According to RPBE, a Si dangling bond (backed by two Si and one Ge, a centre of the Pb family) near the interface of SiO2 on Si0.5Ge0.5(001) coherently strained to Si (0.9 Å into the Si0.5Ge0.5 from interface 1, total charge 0, reaction: Si• + HCl → Si-Cl + H) (remark: one path at one site in one model; a route with other bond changes is lower; the released atom ends up bonded, not free; the products have a lower arrangement; not checked against measurements) has a reverse activation energy of 0.95 eV.
According to optB88-vdW//rev-vdW-DF2, *CH3OH → *CH3O + *H on (CH3)3CN*-precovered Mo(321), 3.0 (CH3)3CN* nm⁻² (1.67 nm² cell) (remark: the same calculation in rev-vdW-DF2 missed its lab check on clean surfaces' barriers; the layer has a lower arrangement that the search missed; the search may have missed a lower arrangement of the layer) has an E_a from the adsorbed reactant of 0.38 eV and an E_a of the reverse step, with the products adsorbed apart as the reference of 2.19 eV.
According to r²SCAN+rVV10, a shorted Ir(110)/t-HfO2(100) (P42/nmc)/Ir(110) capacitor (8 cation planes thick, clamped to the polar phase's lattice, pseudocubic indices, fourfold axis in the plane along the polar phase's long axis, fcc Ir strained to fit the film, abrupt single-domain model) (remark: not checked against measurements) has an out-of-plane electric field strength in the film of 0.2 MV/cm.
At the r²SCAN on r²SCAN+rVV10 geometries level, a C atom (in C5H2F6O2; bonded to H and 2 C) of reacted hexafluoroacetylacetone (enol) (inserted into a surface Ge-Si bond) on Si0.5Ge0.5(100), with OH on each dimer's Si and H on its Ge, on alternate sides of the row (coverage 0.82 per nm²) (remark: one random arrangement of the alloy; other products may be lower) shows a C Bader charge (ground state) of 0.19 e, a C Bader charge (core-hole state, incl. hole charge) of -1.21 e and a Bader electron gain ΔN of the adsorbate in response to core ionization (overestimates the transferred charge) of 0.23.
At the RPBE on r²SCAN+rVV10 geometries level, a ferroelectric o-phase (Pca21) HfO2 (001) layer between two grounded Zr-terminated ZrB2 (0001) contacts (8 cation planes thick, AlB2-type ZrB2 strained to fit the film, abrupt single-domain model, polarization counted from cubic fluorite) (remark: not checked against measurements) shows an out-of-plane electric field E_z inside the film (negative if antiparallel to P) of -3.5 MV/cm.
According to rev-vdW-DF2, CH2CCHC adsorbed on Ir(111) with an N precoverage of 3.9 nm⁻² (1.03 nm² cell) (remark: this method missed its lab check on clean surfaces) has a formation energy relative to CH4(g) and H2(g) of 4.38 eV and a weakening of adsorption relative to the clean surface (positive if weaker) of 0.82 eV.
According to RPBE//r²SCAN+rVV10, the reaction SiH4(g) → SiH3* + H* (dissociative adsorption) at two top atoms that face each other across a trough (bare Si and bare Si) on otherwise H-passivated Si(110) surface (1.25 nm² cell) (remark: not checked against measurements) has an E_ads of the unreacted molecule (negative = bound) of 0.10 eV and a product energy referenced to the separated reactants of -1.84 eV.
According to DD-PBE0 on HSE06 geometries, the titanium-silicon pair (Ti_Si–Si_N) in β-N4Si3 (charge +2, spin 3/2, on the N site with 3 Si at a mean 1.74 Å, about Cs symmetry, nucleus: Si with 4 N at 1.73 to 1.74 Å, 4.85 Å from the atom with the most spin, mean of 2 alike) (remark: the ground state is unsure; the isotropic part lacks core polarization) has a ²⁹Si isotropic hf coupling (A_xx + A_yy + A_zz)/3 of -5.68 MHz and an A_dip(²⁹Si) (A∥ = A_iso + 2A_dip) of -0.51 MHz.
According to r²SCAN ΔSCF on r²SCAN+rVV10 geometries, a C atom (in C8H21HfN2; bonded to 2 H, N and C; C-N 1.45 Å, C-C 1.53 Å) of the adsorbed product of the step O-Hf(NEt2)3* → O-HfH(NEt2)2* + EtN=CHMe (earlier: Hf(NEt2)4 binds at O-H and loses NEt2 as HNEt2) on α-cristobalite SiO2 (101) with silanol number α_OH = 4.9 nm⁻² (single silanols) (coverage 0.61 per nm²) (remark: not checked against measurements; the product may have lower forms) has a core-level C 1s binding-energy shift (relative to C bonded to 2 H, N and C in gaseous Hf(NEt2)4, a mean over 8 such atoms) of 0.54 eV, an initial-state part of the C 1s shift (relative to C bonded to 2 H, N and C in gaseous Hf(NEt2)4, a mean over 8 such atoms) of 0.93 eV and a final-state (screening) part of the C 1s shift (relative to C bonded to 2 H, N and C in gaseous Hf(NEt2)4, a mean over 8 such atoms) of -0.39 eV.
According to rev-vdW-DF2//r²SCAN+rVV10, the reaction WF6 → WF5* + F* (dissociative adsorption) on uncovered Pd(111) surface (1.05 nm² cell) (remark: not checked against measurements; its electronic state is in doubt) has an E_ads of the unreacted molecule (negative = bound) of -0.30 eV, a product energy referenced to the separated reactants of 0.73 eV and an energy change from the separated reactants to the product, at the best site located of 0.66 eV.
At the PBEsol (partly with r²SCAN force constants) + T-matrix level, yttrium incorporated on the zinc sublattice in rhombohedral GaInO4Zn [R3m] (ordered model, charge +1) (remark: not checked against measurements; the defect's scattering is probably a little low; a charged defect's resonance can depend on the cell's size; the real, disordered material conducts heat much less well) shows a lowest resonant phonon-scattering frequency, sharp or broad, from the scattering phase shifts of 5.2 THz.
According to HSE06 on r²SCAN geometries, an O atom (bonded to 2 In and 2 Zn; 3.35 Å from the defect) at an O vacancy (charge 0; the missing O was bonded to 2 In and 2 Zn; nearest metals In at 1.5 Å, Zn at 1.9 Å, Zn at 2.4 Å, In at 2.5 Å and Zn at 2.9 Å) in amorphous In-Zn oxide (In:Zn = 1:2) (remark: such values missed their lab check; a learned potential made the glass; includes a lasting rearrangement of the glass) has an oxygen-17 quadrupolar coupling C_Q of -1.77 MHz.